orthorhombic KMg3ZnPAs2 in No. 25
functional: DFT (PBEsol)
remark: doubtful
directional harmonic mean hole mass ⟨1/mh*⟩⁻¹: 0.580 m₀

triclinic LaGd2Al3Te6 in No. 1
functional: DFT (r2SCAN)
remark: doubtful: the gap is so narrow that the bands may be inverted
directional harmonic mean hole mass ⟨1/mh*⟩⁻¹: 0.073 m₀

LiZnAs in P4/nmm
functional: DFT (LDA)
directional harmonic mean hole mass ⟨1/mh*⟩⁻¹: 0.243 m₀

rhombohedral Zn2HgO3 in No. 166
functional: DFT (PBEsol)
remark: doubtful
directional harmonic mean hole mass ⟨1/mh*⟩⁻¹: 1.044 m₀

monoclinic TiSnPt2S7Te in No. 8
functional: DFT (r2SCAN)
directional harmonic mean hole mass ⟨1/mh*⟩⁻¹: 0.652 m₀
highest phonon frequency at q = 0 for the cell used in the calculation: 392.1 cm⁻¹
mixing energy relative to Sn2Pt2S7Te and Ti2Pt2S7Te in the Cm structure: 16.37 meV per atom

NaInS2 in C2
functional: DFT (LDA)
directional harmonic mean hole mass ⟨1/mh*⟩⁻¹: 0.593 m₀

trigonal BaTa2F6 in No. 162
functional: TM
directional harmonic mean hole mass ⟨1/mh*⟩⁻¹: 0.280 m₀

monoclinic ordered Mg2PbSe2.5S0.5 in No. 12
functional: DFT (PBEsol)
directional harmonic mean hole mass ⟨1/mh*⟩⁻¹: 0.322 m₀
shear modulus (VRH average): 34.58 GPa
Young's modulus (Voigt–Reuss–Hill average): 87.42 GPa
highest phonon frequency at q = 0 for the cell used in the calculation: 301.8 cm⁻¹
mixing energy relative to Mg2PbS3 and Mg2PbSe3 in the P-3m1 structure: 2.689 meV per atom
polycrystalline Poisson's ratio ν (Hill average): 0.264

tetragonal CdHfN2 in No. 141
functional: SG4
directional harmonic mean hole mass ⟨1/mh*⟩⁻¹: 0.582 m₀
shear modulus (VRH average): 93.87 GPa
Young's modulus (Voigt–Reuss–Hill average): 242.3 GPa
elastic tensor component C11: 364.4 GPa
elastic tensor component C12: 169.5 GPa

Zn2BiSbO6 in R-3
functional: r2SCAN+rVV10
directional harmonic mean hole mass ⟨1/mh*⟩⁻¹: 1.207 m₀

CaSc2Se4 in I422
functional: DFT (PBEsol)
directional harmonic mean hole mass ⟨1/mh*⟩⁻¹: 0.875 m₀

rhombohedral ordered Mg0.25Cd0.25Zn0.5Te in No. 160
functional: TASK
directional harmonic mean hole mass ⟨1/mh*⟩⁻¹: 0.348 m₀

Ir4Bi4SeS3 in R3
functional: DFT (PBEsol)
directional harmonic mean hole mass ⟨1/mh*⟩⁻¹: 0.376 m₀
shear modulus (VRH average): 77.03 GPa
Young's modulus (Voigt–Reuss–Hill average): 195.9 GPa
highest phonon frequency at q = 0 for the cell used in the calculation: 319.9 cm⁻¹
mixing energy relative to IrBiSe and IrBiS in the P213 structure: 7.865 meV per atom
polycrystalline Poisson's ratio ν (Hill average): 0.272

rhombohedral AlGeSe in No. 166
functional: HLE16
directional harmonic mean hole mass ⟨1/mh*⟩⁻¹: 0.219 m₀

rhombohedral LuSc2AlO6 in No. 146
functional: WC
directional harmonic mean hole mass ⟨1/mh*⟩⁻¹: 1.955 m₀

ScAuSe2 in P-3m1
functional: DFT (r2SCAN)
directional harmonic mean hole mass ⟨1/mh*⟩⁻¹: 0.237 m₀

trigonal B6AsN5 in No. 157
functional: GLLB-SC
directional harmonic mean hole mass ⟨1/mh*⟩⁻¹: 0.731 m₀

tetragonal K2MgSiS4 in No. 121
functional: DFT (LDA)
directional harmonic mean hole mass ⟨1/mh*⟩⁻¹: 1.336 m₀

triclinic Al2Si2S3O3 in No. 1
functional: DFT (PBEsol)
directional harmonic mean hole mass ⟨1/mh*⟩⁻¹: 1.164 m₀
shear modulus (VRH average): 54.96 GPa
Young's modulus (Voigt–Reuss–Hill average): 139.4 GPa
highest phonon frequency at q = 0 for the cell used in the calculation: 850.0 cm⁻¹
polycrystalline Poisson's ratio ν (Hill average): 0.268
longitudinal acoustic velocity (polycrystalline average): 7.671 km s⁻¹

monoclinic Al3Sb2As in No. 8
functional: DFT (r2SCAN)
directional harmonic mean hole mass ⟨1/mh*⟩⁻¹: 0.227 m₀

tetragonal K2NaSbO4 in No. 82
functional: DFT (LDA)
remark: doubtful
directional harmonic mean hole mass ⟨1/mh*⟩⁻¹: 5.464 m₀

tetragonal Ca2Au2SeTeF2 in No. 99
functional: vdW-DF3-opt2
remark: doubtful: the gap is so narrow that the bands may be inverted
directional harmonic mean hole mass ⟨1/mh*⟩⁻¹: 0.829 m₀

ScAlNb2O8 in P2
functional: DFT (PBEsol)
directional harmonic mean hole mass ⟨1/mh*⟩⁻¹: 1.890 m₀
shear modulus (VRH average): 72.02 GPa
Young's modulus (Voigt–Reuss–Hill average): 192.5 GPa
highest phonon frequency at q = 0 for the cell used in the calculation: 814.0 cm⁻¹
mixing energy relative to ScNbO4 and AlNbO4 in the P2/c structure: 18.20 meV per atom
polycrystalline Poisson's ratio ν (Hill average): 0.337

SrYAgSe3 in Cmcm
functional: DFT (PBEsol)
directional harmonic mean hole mass ⟨1/mh*⟩⁻¹: 0.363 m₀
shear modulus (VRH average): 15.62 GPa
Young's modulus (Voigt–Reuss–Hill average): 42.47 GPa
polycrystalline Poisson's ratio ν (Hill average): 0.360
longitudinal acoustic velocity (polycrystalline average): 3.487 km s⁻¹
aggregate shear-wave velocity VS: 1.633 km s⁻¹